Simulation summary

Ge2As2S2Te3 [R3m] / rVV10 (remark: without LO-TO splitting) / highest Γ-point phonon frequency 241 cm^-1
Ti2Bi [I4/mmm], +3% biaxial strain in the (100) plane / r2SCAN (remark: without LO-TO splitting) / highest Γ-point phonon frequency 276 cm^-1